compound	space group	theory	result
Tl2TmInBr6	R3	r²SCAN+rVV10	conduction-band effective mass parallel to the ab plane 3.6 m₀; electron effective mass me* along the c direction 0.70 m₀
NaCuSO4F	C2/c	r²SCAN	conduction-band effective mass at 2° from the c axis 16 m₀; effective electron mass in the b direction 49 m₀
PaAcSi2O8	I-4m2	r²SCAN	electron effective mass me* along the c direction 8.4 m₀
olivine-type LuNaGeO4	-	r²SCAN	electron effective mass me* along the a direction 0.41 m₀; electron effective mass me* along the c direction 0.44 m₀; effective electron mass in the b direction 0.44 m₀
U2Tl2Se5	Cmce	r²SCAN+rVV10	electron effective mass me* along the c direction 2.9 m₀; effective electron mass in the b direction 3.2 m₀
C22H28N4O6	P-1	r²SCAN+rVV10	electron effective mass at 4° from the a axis 1.5 m₀; conduction-band effective mass at 7° from the c axis 3.2 m₀
ZrPb3Na2S6	C2/m	r²SCAN	me* at 16° from the (100) plane normal 0.87 m₀; conduction-band effective mass at 16° from the c axis 1.2 m₀; effective electron mass in the b direction 1.3 m₀
SrCmIO6	P-31c	r²SCAN	conduction-band effective mass parallel to the ab plane 0.62 m₀; electron effective mass me* along the c direction 0.76 m₀